Simulation summary

Ta9O21(PO4) (I-4) was studied in r2SCAN meta-GGA, where its modulus of rigidity (G) equals 89 GPa and its Young modulus equals 231 GPa. TlTaTeO₆ (P312) was studied in r2SCAN meta-GGA, where its modulus of rigidity (G) equals 24 GPa and its Young modulus equals 63 GPa. Within r2SCAN meta-GGA, Ni4Zn3Si (P4/mmm) is found to have a modulus of rigidity (G) of 67 GPa and a Young modulus of 177 GPa. Within r²SCAN+U, CdNiP₂O₇ (C2) is found to have a modulus of rigidity (G) of 55 GPa and a Young modulus of 145 GPa. Within r2SCAN meta-GGA, Sc₂ZrCd (P4/mmm) is found to have a modulus of rigidity (G) of 39 GPa and a Young modulus of 99 GPa. Within r²SCAN+rVV10, PbTe2 (I4/mcm) is found to have a modulus of rigidity (G) of 18 GPa and a Young modulus of 47 GPa. Hf₂ZrSnN (Cmcm) was studied in r2SCAN meta-GGA, where its modulus of rigidity (G) equals 63 GPa and its Young modulus equals 167 GPa. Within r2SCAN meta-GGA, Hf2SbO2 (I4/mmm) is found to have a modulus of rigidity (G) of 84 GPa and a Young modulus of 215 GPa. CdBeSi2N4 (I-4) was studied in r2SCAN meta-GGA, where its modulus of rigidity (G) equals 118 GPa and its Young modulus equals 297 GPa. Within r2SCAN meta-GGA, CaLuMn4Si4 (P4/mmm) is found to have a modulus of rigidity (G) of 61 GPa and a Young modulus of 148 GPa. Within r²SCAN+U, AuVO₄ (P-1) is found to have a modulus of rigidity (G) of 53 GPa and a Young modulus of 136 GPa. Within r²SCAN+rVV10, Ca₃SbN (Pm-3m) is found to have a modulus of rigidity (G) of 56 GPa and a Young modulus of 130 GPa. LaPS (Pnma) was studied in r2SCAN meta-GGA, where its modulus of rigidity (G) equals 44 GPa and its Young modulus equals 109 GPa. Ag2V2O7 (C2/c) was studied in r²SCAN+U, where its modulus of rigidity (G) equals 18 GPa and its Young modulus equals 48 GPa. Within r²SCAN+rVV10, Pr₃Si₂S₈I (C2/c) is found to have a modulus of rigidity (G) of 27 GPa and a Young modulus of 69 GPa. Within r2SCAN meta-GGA, Y₂CuGe (Amm2) is found to have a modulus of rigidity (G) of 50 GPa and a Young modulus of 123 GPa.